Crystal	System	Functional	Remark	Result
SiH3SiH2 on Si-terminated tetragonal WSi2(112) at an initial Si adatom coverage of 9.6 × 10¹⁴ cm⁻²	slab area 1.24 × 10⁻¹⁴ cm² per cell	rev-vdW-DF2	the surface itself rearranges	shortest Si_ads–Si_surf distance 2.37 Å; longest Si–H bond in the adsorbed species 1.50 Å; Si–Si bond distance in the adsorbate 2.35 Å
SiH2I* on Si-terminated C54-TiSi2(111) precovered by F* at 15.4 nm⁻²	slab area 1.36 × 10⁻¹⁴ cm² per cell	rev-vdW-DF2	the surface itself rearranges; the layer rearranges into a lower form than its reference; an adsorbed state may be short-lived; the layer has a lower arrangement that the search missed; may include a further rebuilding of the surface	shortest Si_ads–Si_surf distance 2.44 Å; longest Si–H bond in the adsorbed species 1.49 Å; internal Si-I bond length of the adsorbate 2.44 Å